With LAK on r2SCAN geometries, we obtain for an H atom (of a hydroxyl; nearest O at 0.994 and 1.66 Å; its O has Zn at 1.99 Å (which has 5 O), Zn at 2.03 Å (4 O), In at 2.57 Å (4 O)) at interstitial H (charge -1; as a hydroxyl; nearest metals Zn at 2.4 Å, Zn at 2.4 Å, Zn at 2.7 Å, Zn at 2.7 Å and Zn at 3.0 Å) in amorphous In-Zn-O with In:Zn = 1:5 (remark: such values missed their lab check, which had only other elements; a learned potential made the glass; it may ionize in a larger cell; metals trap two of the electrons, and in HSE06 such forms are almost never as stable as charge +1; includes a lasting rearrangement of the glass) a ²H NMR quadrupolar coupling parameter C_Q of 0.204 MHz and a quadrupole asymmetry parameter η of 0.08.

Calculations on a nearest-neighbor C(Si)–C(Si) pair in diamond cubic silicon (M_tot = 0 μ_B at q = 0, M_tot = 1 μ_B at q = -1) with HSE06 (remark: the spin is unsure; may be a broken-symmetry spin state; the pair isn't bound at some charges) yield a (0/-1) thermodynamic transition level above the valence band edge of 0.55 eV and a (0/-1) thermodynamic transition level below the conduction band edge of 0.59 eV.

Calculations on the band of the skeletal bend at C bonded to As and three C (mixed with the C-As stretch of AsH bonded to Al and C; bend of AsH bonded to Al and C; the higher in wavenumber of 2 such; one mode per cell) at the reacting site after the step AsH2C(CH3)3(g) → AsHC(CH3)3* + H* (at two bonded surface atoms (bare Al and bare As)) on clean AlAs(110) (1.4 nm² cell) with r2SCAN+rVV10 (remark: the product may have lower forms) yield a participation of the named motion in the band of 28 %.

Calculations on free-standing 2H-MoTe2 ML with Hf at one Mo site and an H atom adsorbed beside it with rev-vdW-DF2 (remark: the same atoms are lower as another defect; such values missed their lab check) yield a (+1/0) thermodynamic transition level above the valence band edge of -0.17 eV, a (+1/0) thermodynamic transition level below the conduction band edge of 1.28 eV, an ε(+1/0) vs. vacuum of -5.25 eV, a (0/-1) thermodynamic transition level above the valence band edge of 0.41 eV, a (0/-1) thermodynamic transition level below the conduction band edge of 0.70 eV and an ε(0/-1) vs. vacuum of -4.67 eV.

Calculations on H interstitial near the o-HfO2(100)/a-SiO2 interface (site in a-SiO2 at 1.8 Å from interface no. 1, bound to 1 O in the +1 state and to 1 Si in the -1 state) with HISS (remark: one site in one model; the same calculation in HSE06 missed its lab check) yield an Et − EV (+1/-1, o-HfO2) of 4.37 eV.

Calculations on ZrO2 in the tetragonal P42/nmc phase with 6.25% zinc and 6.25% molybdenum substitution on the cation sublattice (zero pressure, one Zr28Zn2Mo2O64 SQS) with r2SCAN+rVV10 (remark: the tetragonal cell is distorted, and is tetragonal only on average) yield an effective coordination number around Zn of 4.6, an average first-shell bond length of Zn of 2.059 Å, an effective coordination number around Zr of 6.6, an average first-shell bond length of Zr of 2.146 Å, an effective coordination number around Mo of 4.1 and an average first-shell bond length of Mo of 1.811 Å.

With HSE06, we obtain for a nearest-neighbor As(N)–Mn(Ga) pair in wurtzite gallium nitride (charge +2, spin 1, about C3v symmetry, nucleus: Ga with 4 N at 1.93 to 2.03 Å, 3.26 Å from the atom with the most spin, mean of 6 alike) a nuclear quadrupole coupling constant (NQCC) of gallium-69 of 27.0 MHz, a η of 0.21, a spin-up minus spin-down electron count in the atom's Voronoi cell of 0.006 electrons, a s contribution to the site's PAW-sphere spin magnetisation of 0.003 electrons, a PAW-sphere p spin population of the atom of 0.004 electrons and a d contribution to the site's PAW-sphere spin magnetisation of -0.001 electrons.

Calculations on the exchange reaction AlH2(CH3)(g) + BH3(g) → AlH3(g) + BH2CH3(g) with ωB97X-D3(BJ) yield an entropy of reaction at 298 K and 1 bar of -3.7 J/(mol K) and a ΔZPE of reaction of 0.4 kJ/mol.

Calculations on a Zn atom (bonded to 4 O; 3.21 Å from the defect) at an O vacancy (charge 0; the missing O was bonded to 3 In and 1 Zn; nearest metals In at 2.2 Å, In at 2.3 Å, Zn at 2.4 Å, Zn at 3.2 Å and Zn at 3.2 Å) in amorphous In-Ga-Zn oxide (In:Ga:Zn = 2:1:3) with r2SCAN (remark: such values missed their lab check; a learned potential made the glass; it may ionize in a larger cell; includes a lasting rearrangement of the glass; the sign means little, as η is near 1) yield a C_Q(⁶⁷Zn) of -12.8 MHz and a quadrupole asymmetry parameter η of 0.93.

With HSE06, we obtain for the point defect Ir(Ti) in rutile (titanium dioxide) (M_tot = 1 μ_B at q = 0, M_tot = 0 μ_B at q = -1) (remark: depends on the cell's size) a (0/-1) thermodynamic transition level above the valence band edge of 1.88 eV and a (0/-1) thermodynamic transition level below the conduction band edge of 1.54 eV.

With PBEsol, we obtain for the band of the Si-O stretch of O bonded to Si and Zr (one mode per cell) at the reacting site before the step Zr-O-H* + Hf(NMe2)4 → Zr-O-Hf(NMe2)3* + HNMe2 (earlier: ZrCl4 binds at O-H and loses Cl as HCl, then H2O replaces the grafted group's Cl with OH, releasing HCl (three times)) on SiO2(101) (α-cristobalite, 4.9 single silanols/nm²) (simulation cell of 1.6 nm²) (remark: such values missed their lab check in r2SCAN+rVV10) a harmonic vibrational wavenumber ν̃ of 1007 cm-1.

With r2SCAN ΔSCF on r2SCAN+rVV10 geometries, we obtain for a Si atom (bonded to 4 Ta of the surface) of reacted Si2Cl6 (split into ClSi (on Ta), 5 × Cl (on Ta) and Si (on Ta)) on pristine Ta(110) (adsorbate coverage of 0.81 per nm²) (remark: its lab check passed, but had no case like this; other products may be lower) a Si 2p3/2 binding energy (referenced to the Fermi level, calibrated to one measured line) of 97.73 eV.

With transition-state theory on r2SCAN+rVV10 with PBEsol's prefactor, we obtain for a lone Au ad-atom on Ir(110) (remark: this method missed its lab check on barriers; the program warned about an electronic state; the slab's magnetism may be an artefact; the prefactor is assumed, and may be tenfold off) an exchange rate per path with a surface atom at 25 °C of 5.4e-10 s⁻¹, an exchange rate per path with a surface atom at 100 °C of 1.1e-05 s⁻¹, an exchange rate per path with a surface atom at 250 °C of 0.96 s⁻¹ and an exchange rate per path with a surface atom at 400 °C of 520 s⁻¹.

Calculations on a Si vacancy near the interface of pseudomorphic Si on Si0.75Ge0.25(001) (7.4 Å into the Si from interface 1, at a site bonded to 4 Si) with HSE06 (remark: one site in one model) yield a net magnetic moment (spin only) in charge state -1 of 1 μ_B, a d(Si–Si), shortest across the vacancy in the -1 charge state of 2.80 Å and a max. Hirshfeld spin per atom (Si, q = -1) of 0.26 μ_B.

Calculations on the second intermediate in the aqueous cleavage of the Si-H bond of SiF3-H by HF2⁻ with NH4⁺ (3 further explicit waters, etchant at 1 mol/L, its parts already together, associative path; at this point: adduct) with B3LYP-D4/C-PCM yield a d(Si–H) for the bond to the leaving group of 1.487 Å, a d(Si–O) of the new bond of 2.003 Å and an angle θ between the newly formed bond and the bond to the leaving group (LG) of 85 °.

Calculations on the reaction SiH3CH3* → SiH2CH3* + H* on Ru/Si-terminated CsCl-type RuSi(110) with 8.2 CH3 per nm² preadsorbed (A = 0.97 nm²) with RPBE//rev-vdW-DF2 (remark: the surface itself rearranges; the layer rearranges into a higher form than its reference, and a lower one may exist) yield a transition-state energy relative to the separately adsorbed products of 0.40 eV, a TS energy vs. gas-phase reactant of 1.28 eV and a change in apparent activation energy relative to the clean surface, both measured from the gas phase of 1.76 eV.

With DD-PBE0 on HSE06 geometries, we obtain for Y on Al's site next to Zn on Al's site in α-Al2O3 (R-3c) (charge +1, spin 1, about C1 symmetry, nucleus: O with 3 Al at 1.89 to 1.96 Å, 2.79 Å from the atom with the most spin) an isotropic ¹⁷O hyperfine constant A_iso of -29.9 MHz, a uniaxial hyperfine constant b of the oxygen-17 nucleus (A∥ = a + 2b) of -56.9 MHz, a CQ(¹⁷O) of -11.5 MHz and a spin-up minus spin-down electron count in the atom's Voronoi cell of 0.712 electrons.

Calculations on an O atom (bonded to C; one of 2 alike) of intact adsorbed CoCp(CO)2 on clean NiSi(010) (Pnma setting, b the shortest axis) (adsorbate coverage of 0.89 per nm²) with r2SCAN ΔSCF on r2SCAN+rVV10 geometries (remark: not checked against measurements; the thin slab distorts; the surface is metastable, as it has a lower form; partly dissociated, with a bond stretched by over 18%) yield a ΔEB(O 1s) + Φ(adsorbate-free surface), relative to gaseous (C5H5)Co(CO)2, O bonded to C of -2.53 eV and an initial-state part of the O 1s shift (relative to O bonded to C in gaseous CoCp(CO)2, after adding the adsorbate-free surface's work function) of 0.15 eV.

Calculations on a nearest-neighbor Cl(O)–V(O) pair in monoclinic zirconia (net charge +1, at the O lattice position having 3 Zr atoms 2.05 to 2.16 Å away) with r2SCAN yield a Zr Bader charge (one atom, 2.0 Å from the defect center) of 2.31 e, an average Bader charge of 2 O atoms 2.5 Å from the defect center of -1.34 e, a Zr Bader charge (one atom, 2.6 Å from the defect center) of 2.31 e, an O Bader charge (one atom, 2.7 Å from the defect center) of -1.34 e, a Zr Bader charge (one atom, 2.7 Å from the defect center) of 2.59 e and a Zr Bader charge (one atom, 2.8 Å from the defect center) of 2.61 e.

With PBEsol, we obtain for zinc blende GaN doped with 25% Nd on the cation sites (zero pressure, one Ga36Nd12N48 SQS) (remark: not checked against measurements) an a lattice parameter of 4.722 Å.

Calculations on a CuInP2S6-type monolayer of AgLaP2S6 (lowest form kept from a search in a 2×1 cell, on the polar form's lattice, space group P1) with r2SCAN+rVV10 (remark: not checked against measurements; only roughly relaxed, and may have returned to the polar or another known form) yield an energy difference ΔE vs. the polar structure of -94 meV per 10-atom cell, an absolute value of the vacuum-level step across it of 0.12 V and a vertical distance between the topmost and bottommost atoms of 4.03 Å.

With HSE06, we obtain for O-vacancy defect in an a-Sn-Zn-O film composition of Sn:Zn = 1:2 (atomic) (n = 24 electron-trap sites, EF = E_CBM) (remark: a learned potential made the glass; not checked against measurements) a percentage of sites with q = 0 as the lowest-energy charge state of 58 % and a percentage of sites with q = +2 as the lowest-energy charge state of 42 %.

Calculations on the reaction Ga(CH3)3(g) + H* → Ga(CH3)2* + CH4(g) (exchange with a surface group; the molecule's C atom bonds to the surface group's H atom, and the rest of the molecule stays on the surface) at a surface N atom on InN(000-1):H (three-quarters of the surface atoms H-terminated, A = 1.30 nm² per cell) with HSE06-D3(BJ)//r2SCAN+rVV10 (remark: not checked against measurements) yield an activation barrier relative to the adsorbed state of 1.70 eV, a transition-state energy relative to the separated reactants of -0.32 eV and a reverse activation energy from the adsorbed products of 0.77 eV.

Calculations on the reaction HI* → H* + I* on Al/Rh-terminated RhAl(110) precovered with 4.9 I per nm² (1.01 nm² cell) with RPBE//rev-vdW-DF2 (remark: not checked against measurements; an adsorbed state may be short-lived) yield a ΔE_rxn (species adsorbed separately) of -0.77 eV.

With optB88-vdW//rev-vdW-DF2, we obtain for the reaction Sc(Me-amd)Cp2* → Sc(Me-amd)(Cp)* + (Cp)* on Al/Sc-terminated Al3Sc(111) precovered with 10.3 Sc per nm² (2.03 nm² cell, Me-amd: N,N'-dimethylacetamidinate) (remark: the same calculation in rev-vdW-DF2 missed its lab check on clean surfaces' barriers; the program warned about an electronic state; an adsorbate's ring lies on the surface, and has nearly left its metal; an adsorbed state may be short-lived; it may split as it lands; the path may rise further; only an estimate, as no saddle converged) an Ea from the adsorbed reactant of 0.08 eV.

With transition-state theory on r2SCAN+rVV10 with PBEsol's prefactor, we obtain for a single C adatom on Rh(111) (remark: this method missed its lab check on barriers; the slab's magnetism may be an artefact) a hopping rate per path in the easiest direction at 25 °C of 23 s⁻¹, a hopping rate per path in the easiest direction at 100 °C of 5000 s⁻¹, a hopping rate per path in the easiest direction at 250 °C of 2.4e+06 s⁻¹ and a hopping rate per path in the easiest direction at 400 °C of 7.4e+07 s⁻¹.

With r2SCAN, we obtain for an O atom (bonded to 2 Ga and 1 Zn; to 2 Ga and 2 Zn without the defect; 2.82 Å from the defect) at an O vacancy holding one H (charge -1; as H on metal; the missing O was bonded to 1 In, 1 Ga and 1 Zn; nearest metals Ga at 1.6 Å, Zn at 1.7 Å, In at 2.5 Å, Zn at 3.2 Å and Ga at 3.2 Å) in amorphous In-Ga-Zn-O (In:Ga:Zn = 1:2:1) (remark: not checked against measurements; a learned potential made the glass; metals trap two of the electrons, and in HSE06 such forms are almost never as stable as charge +1; without the cell's charged background, about 0.2 eV higher per unit of positive charge; with the core hole its sign may differ) an O 1s binding energy shift in the initial-state approximation, relative to the O mean in the pristine film of -0.58 eV and an initial-state ΔBE(O 1s) vs. the same atom without the defect of -0.56 eV.

Calculations on amorphous SiO2 (densified) containing one interstitial Ni atom (average of the lowest-energy sites of the cells) with HSE06 on r2SCAN geometries (remark: not checked against measurements; the glass is a bond-switching model; charge or spin leaves the guest in some cells; an electronic state is unsure; inside a band) yield a (+3/+2) thermodynamic transition level above the valence band edge of -0.84 eV.

Calculations on Ca on Ga's site next to Ge on Ga's site in β-Ga2O3 (C2/m) (charge +1, spin 1/2, on the Ga site with 4 O at a mean 1.84 Å and the Ga site with 6 O at a mean 2.00 Å, about C1 symmetry, nucleus: O with 3 Ga at 1.84 to 1.96 Å, 2.81 Å from the atom with the most spin) with HSE06 yield a smallest-magnitude principal value of the ¹⁷O hyperfine tensor of -1.81 MHz, a ¹⁷O principal hyperfine coupling constant (middle by magnitude) of -2.05 MHz, a principal component of A(¹⁷O) with the largest absolute value of -30.9 MHz and a core spin-polarisation contribution to A_iso(¹⁷O) of 7.97 MHz.

With r2SCAN, we obtain for a freestanding 1.47 nm (0001) film of trigonal ditantalum nitride (P-3m1, trigonal) (9 atomic planes, both surfaces ending in Ta 1.26 Å above the adjacent N plane as cut) (remark: this method missed its lab check on elements' work functions) an electron work function of 4.87 eV.

Calculations on a (001)-oriented polar orthorhombic Hf0.5Zr0.5O2 film (space group Pca2_1) between two short-circuited RuAl(110) electrodes (8 cation planes thick, ordered alloy, CsCl-type RuAl strained to fit the film, abrupt single-domain model, polarization counted from cubic fluorite, with 1/2 N added for each outermost cation at its top interface, at the top electrode) with r2SCAN+rVV10 (remark: this method missed its lab check; includes any change in the interface's bonding) yield a Φn(P away from electrode) − Φn(P toward electrode) of 0.37 eV and an effective screening length λ_eff of 0.031 Å.

Calculations on Mo3Si (Pm-3n) (Cr3Si-type structure, in tension along [110], other stresses relaxed) with r2SCAN (remark: past the first instability in r2SCAN) yield a true tensile stress at 20% strain of 31.3 GPa, a true tensile stress at 22.5% strain of 31.8 GPa, a true tensile stress at 25% strain of 32.1 GPa, a true tensile stress at 27.5% strain of 32.0 GPa, a true tensile stress at 30% strain of 31.7 GPa and a true tensile stress at 32.5% strain of 31.2 GPa.